sapphire (Al2O3), Ni interstitial defect (Ni_i), in its lowest form at each charge / hybrid DFT (HSE06) (remark: not checked against measurements) / lowest principal elastic dipole moment at charge 0 (positive sign: defect expands the lattice): 15.9 eV / median of the three elastic dipole tensor eigenvalues for the defect with charge 0 (positive when the crystal tends to expand): 17.7 eV / highest principal component of the elastic dipole tensor, P_max (charge state 0, positive for expansion of the host): 23.8 eV
wurtzite GaN (P63mc), P on N's site next to a vacancy of Ga, in its lowest form at each charge / DD-r2SCAN (remark: not checked against measurements) / lowest principal value of the defect elastic dipole, q = -3, Fermi energy at the valence-band maximum (expansion positive): 11.1 eV / intermediate principal value of the elastic dipole tensor (positive = expansive) for charge state -3, Fermi level at the VBM: 14.2 eV / largest eigenvalue of the defect force-dipole tensor at charge -3, with the Fermi level at the valence band edge (positive when the defect expands the lattice): 23.1 eV
baddeleyite-type HfO2, vanadium on the Hf site, in its lowest form at each charge / DD-r2SCAN (remark: the supercell may bias an open shell's anisotropy; not checked against measurements) / lowest principal elastic dipole moment at charge 0 (positive sign: defect expands the lattice): -11.9 eV / median of the three elastic dipole tensor eigenvalues for the defect with charge 0 (positive when the crystal tends to expand): -7.9 eV / highest principal component of the elastic dipole tensor, P_max (charge state 0, positive for expansion of the host): -5.5 eV
beta-Si3N4, Ge on the Si site (Ge_Si), in its lowest form at each charge / DD-r2SCAN (remark: not checked against measurements) / lowest principal elastic dipole moment at charge 0 (positive sign: defect expands the lattice): 6.1 eV / median of the three elastic dipole tensor eigenvalues for the defect with charge 0 (positive when the crystal tends to expand): 6.9 eV / highest principal component of the elastic dipole tensor, P_max (charge state 0, positive for expansion of the host): 7.0 eV
4H-SiC (P63mc), B on Si's site, in its lowest form at each charge / HSEsol (remark: not checked against measurements) / lowest principal value of the defect elastic dipole, q = -1, Fermi energy at the valence-band maximum (expansion positive): -10.7 eV / intermediate principal value of the elastic dipole tensor (positive = expansive) for charge state -1, Fermi level at the VBM: -10.7 eV / largest eigenvalue of the defect force-dipole tensor at charge -1, with the Fermi level at the valence band edge (positive when the defect expands the lattice): -6.1 eV
c-Si, Sn-vacancy complex (Sn_Si–Vac_Si), in its lowest form at each charge / DFT (r2SCAN) (remark: the spin is unsure) / lowest principal elastic dipole moment at charge 0 (positive sign: defect expands the lattice): -18.0 eV / median of the three elastic dipole tensor eigenvalues for the defect with charge 0 (positive when the crystal tends to expand): -0.3 eV / highest principal component of the elastic dipole tensor, P_max (charge state 0, positive for expansion of the host): -0.3 eV
Au (No. 225), Al-vacancy complex (Al_Au–Vac_Au), in the lowest form on its migration path / DFT-PBEsol (remark: a rival form or path lies close; this method missed its lab check) / minimum principal component of the elastic dipole tensor (positive = expansive): -10.8 eV / intermediate eigenvalue of the elastic dipole tensor (positive for lattice expansion): -10.3 eV / elastic dipole tensor, max. principal value (> 0 for expansion): -10.3 eV
bixbyite In2O3 (Ia-3), interstitial F, in the lowest form on its migration path / DFT (r2SCAN) (remark: not checked against measurements) / lowest principal value of the defect elastic dipole, q = -1, Fermi energy at the valence-band maximum (expansion positive): 4.2 eV / intermediate principal value of the elastic dipole tensor (positive = expansive) for charge state -1, Fermi level at the VBM: 8.1 eV / largest eigenvalue of the defect force-dipole tensor at charge -1, with the Fermi level at the valence band edge (positive when the defect expands the lattice): 8.1 eV
HfZrO4 (No. 7), Ti on the Hf site (Ti_Hf), an ordered alloy, in its lowest form at each charge / hybrid DFT (HSE06) (remark: the supercell may bias an open shell's anisotropy; not checked against measurements) / lowest principal value of the defect elastic dipole, q = -1, Fermi energy at the valence-band maximum (expansion positive): -3.3 eV / intermediate principal value of the elastic dipole tensor (positive = expansive) for charge state -1, Fermi level at the VBM: 0.2 eV / largest eigenvalue of the defect force-dipole tensor at charge -1, with the Fermi level at the valence band edge (positive when the defect expands the lattice): 0.4 eV
InGaZnO4 (No. 10), Ag on the Ga site (Ag_Ga), with its cations ordered, in its lowest form at each charge / HSEsol (remark: the supercell may bias an open shell's anisotropy; not checked against measurements) / lowest principal value of the defect elastic dipole, q = -1, Fermi energy at the valence-band maximum (expansion positive): 5.3 eV / intermediate principal value of the elastic dipole tensor (positive = expansive) for charge state -1, Fermi level at the VBM: 11.1 eV / largest eigenvalue of the defect force-dipole tensor at charge -1, with the Fermi level at the valence band edge (positive when the defect expands the lattice): 15.1 eV
monoclinic ZrO2 (No. 14), Pt on the Zr site (Pt_Zr), in its lowest form at each charge / DFT (r2SCAN) (remark: not checked against measurements) / lowest principal value of the defect elastic dipole, q = -2, Fermi energy at the valence-band maximum (expansion positive): -1.2 eV / intermediate principal value of the elastic dipole tensor (positive = expansive) for charge state -2, Fermi level at the VBM: 8.9 eV / largest eigenvalue of the defect force-dipole tensor at charge -2, with the Fermi level at the valence band edge (positive when the defect expands the lattice): 12.3 eV
beta-Ga2O3, Mg–vacancy complex (Mg_Ga–Vac_O), in its lowest form at each charge / hybrid DFT (HSE06) (remark: not checked against measurements) / lowest principal value of the defect elastic dipole, q = -1, Fermi energy at the valence-band maximum (expansion positive): -6.9 eV / intermediate principal value of the elastic dipole tensor (positive = expansive) for charge state -1, Fermi level at the VBM: 1.6 eV / largest eigenvalue of the defect force-dipole tensor at charge -1, with the Fermi level at the valence band edge (positive when the defect expands the lattice): 3.1 eV
wurtzite AlN (P63mc), interstitial C, in its lowest form at each charge / DD-r2SCAN (remark: not checked against measurements) / lowest principal value of the defect elastic dipole, q = +1, Fermi energy at the valence-band maximum (expansion positive): 12.5 eV / intermediate principal value of the elastic dipole tensor (positive = expansive) for charge state +1, Fermi level at the VBM: 15.0 eV / largest eigenvalue of the defect force-dipole tensor at charge +1, with the Fermi level at the valence band edge (positive when the defect expands the lattice): 25.6 eV
Si2N2O (Cmc21), interstitial Sn, in the lowest form on its migration path / DFT (r2SCAN) (remark: not checked against measurements) / lowest principal value of the defect elastic dipole, q = +2, Fermi energy at the valence-band maximum (expansion positive): 1.9 eV / intermediate principal value of the elastic dipole tensor (positive = expansive) for charge state +2, Fermi level at the VBM: 2.4 eV / largest eigenvalue of the defect force-dipole tensor at charge +2, with the Fermi level at the valence band edge (positive when the defect expands the lattice): 10.2 eV
rock-salt MgO, Ga–vacancy complex (Ga_Mg–Vac_Mg), in the lowest form on its migration path / DFT (r2SCAN) (remark: a rival form or path lies close; not checked against measurements) / lowest principal value of the defect elastic dipole, q = -1, Fermi energy at the valence-band maximum (expansion positive): 1.3 eV / intermediate principal value of the elastic dipole tensor (positive = expansive) for charge state -1, Fermi level at the VBM: 1.3 eV / largest eigenvalue of the defect force-dipole tensor at charge -1, with the Fermi level at the valence band edge (positive when the defect expands the lattice): 1.9 eV
cubic diamond (C), Cl interstitial defect (Cl_i), in the lowest form on its migration path / DFT (r2SCAN) (remark: this method missed its lab check) / lowest principal value of the defect elastic dipole, q = +1, Fermi energy at the valence-band maximum (expansion positive): 24.8 eV / intermediate principal value of the elastic dipole tensor (positive = expansive) for charge state +1, Fermi level at the VBM: 36.0 eV / largest eigenvalue of the defect force-dipole tensor at charge +1, with the Fermi level at the valence band edge (positive when the defect expands the lattice): 95.7 eV